{"formula": "reaction Ti(N(CH3)2)4* → Ti(N(CH3)2)3* + N(CH3)2* on Si-terminated C54-TiSi2(111)", "xc": "RPBE//rev-vdW-DF2", "energy of the activated complex relative to the reactant in the gas phase [eV]": 0.64}